{"compound": "WS2", "system": "freestanding sheet, parallel-stacked bilayer, S on top of S", "method": "rev-vdW-DF2", "bilayer binding energy [J/m²]": 0.233}
{"compound": "Ba2F2BrCl", "space_group": "P4mm", "system": "1 + 1 superlattice", "method": "PBE+SOC", "average volume per atom [Å³ per atom]": 25.3}
{"compound": "Zr2SeTe3", "space_group": "P3m1, trigonal", "method": "r2SCAN", "density of states within about 0.4 eV of the Fermi energy [states/eV per atom]": 0.252}
{"compound": "Ti2CuRuNi2Al2", "space_group": "P4mm, tetragonal", "system": "superlattice period 2 + 2", "method": "PBE", "density of states within about 0.4 eV of the Fermi energy [states/eV per atom]": 0.626, "degree of spin polarisation around EF [%]": 2.97, "highest spin magnetic moment among all atomic sites [μ_B]": 0.191}
{"compound": "HfTiPdZn", "space_group": "P4/mmm, tetragonal", "system": "superlattice period 2 + 2", "method": "PBEsol", "calculated energy band gap [eV]": 0.00}
{"compound": "NiPdGeSi", "space_group": "Pm, monoclinic", "system": "superlattice period 2 + 2", "method": "PBE", "density of states within about 0.4 eV of the Fermi energy [states/eV per atom]": 0.312}
{"compound": "MoSeTe", "system": "sheet", "method": "HSE06", "calculated energy band gap [eV]": 1.86}
{"compound": "NbSbTe8", "space_group": "P422, tetragonal", "system": "superlattice period 1 + 1", "method": "LDA", "remark": "doubtful: it includes the strain energy of another functional's geometry", "formation energy from the elements [eV atom⁻¹]": -0.03}